Computed values

Q: What does HSE06 give for an O vacancy holding two H (charge +1; as one H on metal and a hydroxyl; the missing O was bonded to 1 In and 2 Ga; nearest metals Ga at 2.0 Å, Ga at 2.2 Å, In at 2.3 Å, Zn at 2.9 Å and Zn at 3.0 Å) in am-InGaZnO₄ (remark: not checked against measurements; a learned potential made the glass; it may ionize in a larger cell)?
A: The energy relative to the average of the states with one more and one fewer electron (positive means this form is never stable) is 0.50 eV.

Task: estimate the r²SCAN on PBEsol geometries result for randomly placed Pt vacancies in PtSi [Pnma] (3.0 per 100 lattice sites, or 6% of the Pt sites) (remark: the perfect host distorts too).
Answer: approximate relative contribution of silicon to the PDOS at EF 24 % and approximate relative contribution of platinum to the PDOS at EF 76 %